First-principles data

formula; space group; theory; step in the vacuum level across a free layer [eV]
Na2Sn(OH)6; R-3; r2SCAN+rVV10; 0.00
2H-WSe₂; -; r2SCAN+D4; 0.00
CaI₂; P3̄m1; vdW-DF3-opt2; 0.00
Mg(HF)₂(BF₄)₂; P2₁/c; r2SCAN+rVV10; 0.00
SrIF; P4/nmm; rev-vdW-DF2; 0.00
Pb₂Sb₂Te₅; P3̄m1; r2SCAN+rVV10; 0.00
Ag(NH3)Br; P21/m; r2SCAN+rVV10; 0.00
RhI₂Br; C2/m; r2SCAN+rVV10; 0.00